triclinic Cr$_2$MnTe$_4$ (P$\bar{1}$) / hybrid DFT (HSE06) / volume per atom 25.9 Å^3/atom
tetragonal Pd$_3$ScMg$_2$ (P4/mmm), under uniaxial strain of +1.5% in the [110] direction / PET-OMAD-S (machine-learned potential) (remark: without LO-TO splitting) / highest-frequency Γ mode without LO–TO splitting 304 cm⁻¹
Ca2MnN2 (C2/m) / SOGGA (remark: not the ground state) / total magnetic moment per atom 0.20 μ_B/atom
rhombohedral SnCs$_2$TeO$_6$ (R3) / SevenNet-l3i5 (machine-learned potential) / shear modulus (VRH average) 21.29 GPa / Young's modulus (Voigt–Reuss–Hill average) 53.40 GPa / elastic stiffness c11 120.5 GPa / elastic stiffness c12 55.73 GPa / elastic stiffness c13 18.08 GPa / elastic stiffness c33 22.96 GPa